First-principles data

Task: estimate the r²SCAN result for O6Sn2Zr (P-31m).
Answer: K0 202 GPa

Q: What does r2SCAN+rVV10 give for BaO6SiTe (P312)?
A: The cell volume per atom is 13.8 Å³/atom.

Q: What does HSE give for AgCl6Cs2Mn (I4/mmm)?
A: The calculated Eg (direct) is 1.41 eV, the mass per unit volume is 3.64 g/cm^3 and the energy above the convex hull of competing phases is 0 meV/atom.

Task: estimate the r²SCAN result for N4Sc3Ti (Cmmm).
Answer: shear modulus G 183 GPa and Young's modulus (Y) 436 GPa

Task: estimate the r²SCAN result for Sr2InN (Cmcm).
Answer: cell volume per atom 26.1 Å³/atom

Q: What does r2SCAN+D4 give for Ge5Te6 (R-3m)?
A: The cell volume per atom is 27.6 Å³/atom.

Q: What does spin-polarised G₀W₀@HSE06 (with r2SCAN+U's spin-orbit coupling added) give for GeO6V2 (P-1)?
A: The conduction-band-edge exchange splitting ΔEex (G₀W₀/HSE06 + SOC) is 0.56 eV, the fundamental gap from one-shot GW on top of HSE06 including spin–orbit effects is 2.24 eV and the energy of the lowest unoccupied d state above the CBM (G0W0 on HSE06, with SOC) is 0.00 eV.

Task: estimate the r²SCAN result for V5Ge3B (P63/mcm).
Answer: cell volume per atom 12.7 Å³/atom